First-principles data

At the r²SCAN level, the (110) surface of NaPbF3 [Pnma] shows a surface energy γ of 0.38 J/m².